The reaction [C5H6O2]H* + RuCpEt(CO)2 → [C5H6O2]Ru(C5H5)(CO)2* + C2H6 (RuCpEt(CO)2 = dicarbonyl(cyclopentadienyl)(ethyl)ruthenium) at a full inhibitor layer of acetylacetone (enol) (bound by Hacac → C5H7O2* + ½ H2; 2.5 per nm²) on bare Ru(0001) surface (1.57 nm² cell, gas at 10 Pa) was studied in transition-state theory on r2SCAN+rVV10 (remark: not checked against measurements; an upper limit; with estimated vibrations), where its log10 of the pre-exponential factor for the reaction from the adsorbed state in s⁻¹ at 250 °C equals 11.1 and its log k (base 10, k in s⁻¹) for the surface reaction from the adsorbed state at 250 °C equals -7.6. Within transition-state theory on r2SCAN+rVV10, the reaction O-H* + Hf(MeCp)2Me(OMe) → O-Hf(MeCp)2(OMe)* + CH4 (Hf(MeCp)2Me(OMe) = methoxo(methyl)bis(methylcyclopentadienyl)hafnium) at a full inhibitor layer of bis(dimethylamino)dimethylsilane (bound by SiMe2(NMe2)2 + H* → SiC4H12N* + C2H7N; 1.7 per nm²) on amorphous HfO₂ film surface with an areal OH density of 6.7/nm² (1.19 nm² cell, gas at 10 Pa) (remark: not checked against measurements; a surface atom is drawn up, over an unknown barrier; an unconfirmed saddle; one patch of a glass that a learned potential made; with estimated vibrations) is found to have a log10 of the pre-exponential factor for the reaction from the adsorbed state in s⁻¹ at 250 °C of 10.1 and a log k (base 10, k in s⁻¹) for the surface reaction from the adsorbed state at 250 °C of -9.8. Within transition-state theory on r2SCAN+rVV10, the reaction O-H* + Ru(EtCp)2 → O-Ru(EtCp)* + EtCpH (Ru(EtCp)2 = bis(ethylcyclopentadienyl)ruthenium) at a full inhibitor layer of acetylacetone (enol) (bound by Hacac + OH* → C5H7O2* + H2O; 3.6 per nm²) on amorphous Al₂O₃ film surface with an areal OH density of 7.2/nm² (1.11 nm² cell, gas at 10 Pa) (remark: not checked against measurements; crowded by its periodic images; from a constrained structure, not a true saddle; one patch of a glass that a learned potential made; the slab has a lower form; with estimated vibrations) is found to have a log10 of the pre-exponential factor for the reaction from the adsorbed state in s⁻¹ at 250 °C of 11.9 and a log k (base 10, k in s⁻¹) for the surface reaction from the adsorbed state at 250 °C of -32.9. Within transition-state theory on r2SCAN+rVV10, the reaction O-H* + Ru(EtCp)2 → O-Ru(EtCp)* + EtCpH (Ru(EtCp)2 = bis(ethylcyclopentadienyl)ruthenium) at a full inhibitor layer of (dimethylamino)trimethylsilane (bound by SiMe3(NMe2) + H* → SiC3H9* + C2H7N; 3.4 per nm²), less one molecule per cell, on Si(100)-(2×1), with one OH and one H on each dimer, and every OH on the same side of the row (1.18 nm² cell, gas at 10 Pa) (remark: not checked against measurements; a higher saddle may lie on the way; a spectator ligand has slipped on or left its metal; an unconfirmed saddle; with estimated vibrations) is found to have a log10 of the pre-exponential factor for the reaction from the adsorbed state in s⁻¹ at 250 °C of 11.1 and a log k (base 10, k in s⁻¹) for the surface reaction from the adsorbed state at 250 °C of -26.1. The reaction [C2H3O2]* + MoO2Cl2 → Cl* + [C2H3O2]MoO2Cl* at a full inhibitor layer of acetic acid (bound by AcOH + OH* → C2H3O2* + H2O; 4.1 per nm²), less one molecule per cell, on amorphous TiO₂ film surface with an areal OH density of 4.1/nm² (1.46 nm² cell, gas at 10 Pa) was studied in transition-state theory on r2SCAN+rVV10 (remark: not checked against measurements; from a constrained structure, not a true saddle; one patch of a glass that a learned potential made; with estimated vibrations), where its log10 of the pre-exponential factor for the reaction from the adsorbed state in s⁻¹ at 400 °C equals 13.2 and its log k (base 10, k in s⁻¹) for the surface reaction from the adsorbed state at 400 °C equals 7.6. The reaction [C4H10O3P]* + Mo(PhEt)2 → [C4H10O3P]Mo(PhEt)* + PhEt (Mo(PhEt)2 = bis(ethylbenzene)molybdenum) at a full inhibitor layer of butylphosphonic acid (bound by BuPO3H2 → PC4H10O3* + ½ H2; 5.9 per nm²), less one molecule per cell, on bare Mo(110) (1.54 nm² cell, gas at 10 Pa) was studied in transition-state theory on r2SCAN+rVV10 (remark: not checked against measurements; from a constrained structure, not a true saddle; its electronic state is in doubt; the reference layer relaxed to a lower form; with estimated vibrations), where its log10 of the pre-exponential factor for the reaction from the adsorbed state in s⁻¹ at 250 °C equals 12.5 and its log k (base 10, k in s⁻¹) for the surface reaction from the adsorbed state at 250 °C equals -37.2. Within transition-state theory on r2SCAN+rVV10, the reaction O-H* + Ru(tmm)(CO)3 → O-Ru(CO)3(tmm·H)* (Ru(tmm)(CO)3 = tricarbonyl(trimethylenemethane)ruthenium) at a full inhibitor layer of HCOOH (bound by HCOOH + OH* → CHO2* + H2O; 1.4 per nm²), less one molecule per cell, on methylated amorphous SiO₂ with 2.8 Si-CH₃/nm² and 1.4 OH/nm² (model of SiOCH) (1.45 nm² cell, gas at 10 Pa) (remark: not checked against measurements; one patch of a glass that a learned potential made; the slab may have a lower form; with estimated vibrations) is found to have a log10 of the pre-exponential factor for the reaction from the adsorbed state in s⁻¹ at 250 °C of 13.1 and a log k (base 10, k in s⁻¹) for the surface reaction from the adsorbed state at 250 °C of -11.7. Within transition-state theory on r2SCAN+rVV10, the reaction Mo(cht)(CO)3 → C10H7MoO3* + H* (by C-H scission, on the surface's metal atoms; Mo(cht)(CO)3 = tricarbonyl(cycloheptatriene)molybdenum) at a full inhibitor layer of butylphosphonic acid (bound by BuPO3H2 → PC4H10O3* + ½ H2; 5.6 per nm²) on bare TiN(100) (1.78 nm² cell, gas at 10 Pa) (remark: not checked against measurements; a surface atom is drawn up, over an unknown barrier; from a constrained structure, not a true saddle; its electronic state is in doubt; with estimated vibrations) is found to have a log10 of the pre-exponential factor for the reaction from the adsorbed state in s⁻¹ at 250 °C of 10.8 and a log k (base 10, k in s⁻¹) for the surface reaction from the adsorbed state at 250 °C of -82.1. The reaction Mo(CO)6 → Mo(CO)5* + CO at a full inhibitor layer of 2,2,6,6-tetramethyl-3,5-heptanedione (enol) (bound by Hthd + NH2* → C11H19O2* + NH3; 1.7 per nm²) on amorphous Si₃N₄ with 4.3×10¹⁴ cm⁻² NH₂ and 4.3×10¹⁴ cm⁻² NH (1.16 nm² cell, gas at 10 Pa) was studied in transition-state theory on r2SCAN+rVV10 (remark: not checked against measurements; from a constrained structure, not a true saddle; its edge-sharing tetrahedra may be unusually reactive; one patch of a glass that a learned potential made; the slab has a lower form; with estimated vibrations), where its log10 of the pre-exponential factor for the reaction from the adsorbed state in s⁻¹ at 250 °C equals 12.2 and its log k (base 10, k in s⁻¹) for the surface reaction from the adsorbed state at 250 °C equals -40.9. Within transition-state theory on r2SCAN+rVV10, the reaction [C2H5S]* + HfCl4 → Cl* + [C2H5S]HfCl3* at a full inhibitor layer of diethyl sulfide (bound by Et2S → C2H5S* + C2H5*; 2.7 per nm²) on bare W(110) (1.48 nm² cell, gas at 10 Pa) (remark: not checked against measurements; an unconfirmed saddle; with estimated vibrations) is found to have a log10 of the pre-exponential factor for the reaction from the adsorbed state in s⁻¹ at 250 °C of 11.8 and a log k (base 10, k in s⁻¹) for the surface reaction from the adsorbed state at 250 °C of 12.7. Within transition-state theory on r2SCAN+rVV10, the reaction Ru(PhEt)(Et-chd) → C16H21Ru* + H* (by C-H scission; Ru(PhEt)(Et-chd) = (1-ethyl-1,4-cyclohexadiene)(ethylbenzene)ruthenium) on Cu₂O(100) with 5.6 bridging OH per 100 Å² (model for the native oxide on copper) (1.43 nm² cell, gas at 10 Pa) (remark: this method missed its lab check on sticking probabilities; a lower path may exist; crowded by its periodic images; with estimated vibrations) is found to have a log10 of the pre-exponential factor for the reaction from the adsorbed state in s⁻¹ at 250 °C of 12.2 and a log k (base 10, k in s⁻¹) for the surface reaction from the adsorbed state at 250 °C of -1.2. Within transition-state theory on r2SCAN+rVV10, the reaction [C5H4N]* + HfCp(NMe2)3 → NMe2* + [C5H4N]Hf(C5H5)(NMe2)2* (HfCp(NMe2)3 = (cyclopentadienyl)tris(dimethylamido)hafnium) at a full inhibitor layer of pyridine (bound by pyridine → C5H4N* + ½ H2; 4.7 per nm²), less one molecule per cell, on bare Cu(111) surface (1.48 nm² cell, gas at 10 Pa) (remark: not checked against measurements; a surface atom is drawn up, over an unknown barrier; from a constrained structure, not a true saddle; with estimated vibrations) is found to have a log10 of the pre-exponential factor for the reaction from the adsorbed state in s⁻¹ at 250 °C of 12.7 and a log k (base 10, k in s⁻¹) for the surface reaction from the adsorbed state at 250 °C of -20.1. Within transition-state theory on r2SCAN+rVV10, the reaction [C6H6N]* + Hf(NMe2)4 → NMe2* + [C6H6N]Hf(NMe2)3 (Hf(NMe2)4 = tetrakis(dimethylamido)hafnium) at a full inhibitor layer of aniline (bound by aniline → C6H6N* + ½ H2; 4.3 per nm²), less one molecule per cell, on NiAl(110) (clean surface) (0.92 nm² cell, gas at 10 Pa) (remark: not checked against measurements; crowded by its periodic images; from a constrained structure, not a true saddle; with estimated vibrations) is found to have a log10 of the pre-exponential factor for the reaction from the adsorbed state in s⁻¹ at 250 °C of 8.5 and a log k (base 10, k in s⁻¹) for the surface reaction from the adsorbed state at 250 °C of -11.9. Within transition-state theory on r2SCAN+rVV10, the reaction Ru(C6H6)(chd) → Ru(C6H6)* + chd (Ru(C6H6)(chd) = (benzene)(1,3-cyclohexadiene)ruthenium) on amorphous Ta₂O₅ film surface with an areal OH density of 4.7/nm² (1.27 nm² cell, gas at 10 Pa) (remark: this method missed its lab check on sticking probabilities; a lower path may exist; one patch of a glass that a learned potential made; the saddle may be that of another motion; the slab has a lower form; with estimated vibrations) is found to have a log10 of the pre-exponential factor for the reaction from the adsorbed state in s⁻¹ at 250 °C of 12.5 and a log k (base 10, k in s⁻¹) for the surface reaction from the adsorbed state at 250 °C of -10.5. The reaction [C4H9S]* + MoO2Cl2 → Cl* + [C4H9S]MoO2Cl at a full inhibitor layer of butanethiol (bound by BuSH + OH* → C4H9S* + H2O; 4.1 per nm²), less one molecule per cell, on amorphous MoO3 with 4.1 OH per nm² (a model of molybdenum's native oxide) (1.46 nm² cell, gas at 10 Pa) was studied in transition-state theory on r2SCAN+rVV10 (remark: not checked against measurements; from a constrained structure, not a true saddle; one patch of a glass that a learned potential made; with estimated vibrations), where its log10 of the pre-exponential factor for the reaction from the adsorbed state in s⁻¹ at 400 °C equals 13.2 and its log k (base 10, k in s⁻¹) for the surface reaction from the adsorbed state at 400 °C equals 4.0. The reaction [C4H7O]* + Ru(EtCp)2 → EtCp* + [C4H7O]Ru(EtCp)* (Ru(EtCp)2 = bis(ethylcyclopentadienyl)ruthenium) at a full inhibitor layer of butanal (bound by butanal → C4H7O* + ½ H2; 6.1 per nm²), less one molecule per cell, on bare Co(0001) (1.47 nm² cell, gas at 10 Pa) was studied in transition-state theory on r2SCAN+rVV10 (remark: not checked against measurements; a structure isn't fully relaxed; from a constrained structure, not a true saddle; the reference layer relaxed to a lower form; with estimated vibrations), where its log10 of the pre-exponential factor for the reaction from the adsorbed state in s⁻¹ at 250 °C equals 13.1 and its log k (base 10, k in s⁻¹) for the surface reaction from the adsorbed state at 250 °C equals -45.0. Within transition-state theory on r2SCAN+rVV10, the reaction BuSH → C4H8* + HS* + H* (in which further bonds part too; BuSH = butanethiol) on bare CoSi2(111), ending in a Si-Co-Si trilayer (1.10 nm² cell, gas at 10 Pa) (remark: this method missed its lab check on sticking probabilities; a structure isn't fully relaxed; with estimated vibrations) is found to have a log10 of the pre-exponential factor for the reaction from the adsorbed state in s⁻¹ at 250 °C of 13.3 and a log k (base 10, k in s⁻¹) for the surface reaction from the adsorbed state at 250 °C of 3.8. Within transition-state theory on r2SCAN+rVV10, the reaction SiMe2(NMe2)2 → SiMe2(NMe2)* + NMe2* (SiMe2(NMe2)2 = bis(dimethylamino)dimethylsilane) on a-WO₃ with 4.1 OH/nm² (W native oxide model) (1.46 nm² cell, gas at 10 Pa) (remark: this method missed its lab check on sticking probabilities; one patch of a glass that a learned potential made; with estimated vibrations) is found to have a log10 of the pre-exponential factor for the reaction from the adsorbed state in s⁻¹ at 250 °C of 13.5 and a log k (base 10, k in s⁻¹) for the surface reaction from the adsorbed state at 250 °C of 7.0.